Crystal, Space group, Theory, Remark, ΔH_mix relative to CuAl2AsSe2 (I-4m2) and CuAl2PSe2 (I-4m2) [meV atom⁻¹]
Cu2Al4AsPSe4, "C222, #21", rSCAN, doubtful: it includes the strain energy of another functional's geometry, 0.445